{"formula": "gas-phase reaction Al(CH3CH2CH2CH2)(CH3)2 → Al(C2H5)(CH3)2 + C2H4", "xc": "transition-state theory on ωB97M-V//PBE0-D3(BJ) with Lindemann falloff", "remark": "this method missed its lab check on main-group rates", "log10(k/s⁻¹) at 300 °C and 100 Pa N2": -2.3}
{"formula": "hydrogen ingress at the (100) face of copper", "case": "1.7 H atoms/nm², from its most stable site up to 2.15 Å deep to that 2.15 to 4.3 Å deep, no tunneling", "xc": "RPBE + harmonic transition-state theory on rescaled rev-vdW-DF2 geometries and vibrations", "log₁₀[k(200 °C)/s⁻¹]": 10.0, "log₁₀[k(300 °C)/s⁻¹]": 10.5, "log₁₀[k(400 °C)/s⁻¹]": 10.9}
{"formula": "inward H diffusion step at the NiSi(010) surface terminated by Ni and Si", "case": "axes b < a < c, 1.7 H atoms/nm², from its most stable site on the surface to that up to 2.15 Å deep, no tunneling", "xc": "r2SCAN+rVV10 + harmonic transition-state theory on rescaled rev-vdW-DF2 geometries and vibrations", "remark": "not checked against measurements", "log₁₀[k(200 °C)/s⁻¹]": -2.2, "log₁₀[k(300 °C)/s⁻¹]": 0.4, "log₁₀[k(400 °C)/s⁻¹]": 2.3}
{"formula": "outward O diffusion at Si-terminated C54 TiSi2(111)", "case": "axes a < b < c, 1.5 O atoms/nm², from its most stable site up to 2.15 Å deep to that on the surface", "xc": "BEEF-vdW + harmonic transition-state theory on rescaled rev-vdW-DF2 geometries and vibrations", "remark": "not checked against measurements; the clean surface is partly reconstructed", "log₁₀[k(200 °C)/s⁻¹]": 12.1, "log₁₀[k(300 °C)/s⁻¹]": 12.3, "log₁₀[k(400 °C)/s⁻¹]": 12.4}
{"formula": "the gas-phase reaction Al(N(CH3)2)2(MeCp) → AlH(N(CH3)2)(MeCp) + CH3NCH2", "xc": "transition-state theory on r2SCAN-D4//PBE0-D3(BJ) with Lindemann falloff", "remark": "the same calculation in ωB97M-V missed its lab check on main-group rates", "log10(k/s⁻¹) at 300 °C and 100 Pa N2": -1.7}
{"formula": "gas-phase reaction Si(CH3)3(OCH(CH2N(CH3)2)(CH3)) → CH3CHCHN(CH3)CH3 + Si(CH3)3(OH)", "xc": "transition-state theory on ωB97M(2)//PBE0-D3(BJ) with Lindemann falloff", "remark": "the same calculation in ωB97M-V missed its lab check on main-group rates", "log10(k/s⁻¹) at 300 °C and 100 Pa N2": -10.0}
{"formula": "BPSG (Si28B6P4O75 model, Si:B:P = 14:3:2)", "case": "reaction P-O + NH3 → P-NH2 + H-O of one molecule with one P-O bond, at one 1.58 Å bond picked as typical, with the attacked P bonded to 4 O, and the leaving O to 1 B and 1 P at an angle of 140° to the bond", "xc": "transition-state theory on r2SCAN+rVV10", "remark": "not checked against measurements; the glass is a bond-switching model; other bonds change too; may be several orders of magnitude too high; includes the molecule's move from another atom, where it may react more easily; rough, as the saddle's unstable mode wasn't resolved; no tunnelling or back reaction", "lg k at 25 °C (rate constant k in s⁻¹, reactant molecule already beside the bond)": -27.2}
{"formula": "gas-phase reaction Al(CH3CH(CH2)CH3)2(EtCp) → AlH(CH3CH(CH2)CH3)(EtCp) + CH3C(CH2)CH3", "xc": "transition-state theory on r2SCAN-D4//PBE0-D3(BJ) with Lindemann falloff", "remark": "the same calculation in ωB97M-V missed its lab check on main-group rates", "log10(k/s⁻¹) at 300 °C and 100 Pa N2": 2.1}
{"formula": "C out-diffusion at Si-terminated NiSi2(111)", "case": "2.0 C atoms/nm², from its most stable site up to 2.58 Å deep to that on the surface", "xc": "r2SCAN+rVV10 + harmonic transition-state theory on rescaled rev-vdW-DF2 geometries and vibrations", "remark": "not checked against measurements", "log₁₀[k(200 °C)/s⁻¹]": 8.7, "log₁₀[k(300 °C)/s⁻¹]": 9.5, "log₁₀[k(400 °C)/s⁻¹]": 10.0}
{"formula": "a-Si4O5N2", "case": "reaction Si-N + NH3 → Si-NH2 + H-N of one molecule with one Si-N bond, at one 1.81 Å bond picked for a low transition state, with the attacked Si bonded to 2 O and 2 N, and the leaving N to 3 Si at angles of 86° and 150° to the bond", "xc": "transition-state theory on r2SCAN+rVV10", "remark": "not checked against measurements; a learned potential made the glass; other bonds change too; may be several orders of magnitude too high; includes the molecule's move from another atom, where it may react more easily; no tunnelling or back reaction", "lg k at 25 °C (rate constant k in s⁻¹, reactant molecule already beside the bond)": -5.4}
{"formula": "a-HfO2", "case": "reaction Hf-O + NH3 → Hf-NH2 + H-O of one molecule with one Hf-O bond, at one 2.04 Å bond picked as typical, with the attacked Hf bonded to 6 O, and the leaving O to 3 Hf at angles of 103° and 140° to the bond", "xc": "transition-state theory on r2SCAN+rVV10", "remark": "not checked against measurements; a learned potential made the glass; other bonds change too; the search is unsure in glasses with a metal; includes the molecule's move from another atom, where it may react more easily; the attacked bond doesn't fully break; no tunnelling or back reaction", "lg k at 400 °C (rate constant k in s⁻¹, reactant molecule already beside the bond)": -4.7, "lg k at 900 °C (rate constant k in s⁻¹, reactant molecule already beside the bond)": 2.9}
{"formula": "gas-phase reaction Al(CH3CH(CH2)CH3)2(iPr-amd) → Al(CH3CH(CH2)CH3)(iPr-amd)(CH3) + CH3CHCH2", "case": "iPr-amd: N,N'-diisopropylacetamidinate", "xc": "transition-state theory on PBE0-D3(BJ) with Lindemann falloff", "remark": "the same calculation in ωB97M-V missed its lab check on main-group rates", "log10(k/s⁻¹) at 300 °C and 100 Pa N2": -8.5}